Calculated properties

r2SCAN+rVV10 with HSE06 band edges predicts that Fd-3m MgAl2O4(100) on P42/nmc HfO2(001) has a valence band offset ΔEv (positive if lower in HfO2) of -1.01 eV and a conduction band offset ΔEc (positive if lower in HfO2) of -0.0423 eV.
derived from HSE06 and from an estimate of the branch point (r2SCAN) gives BiMg9In15Sn7N32 [#8] a shifted branch-point energy relative to the conduction band minimum of 0.47 eV.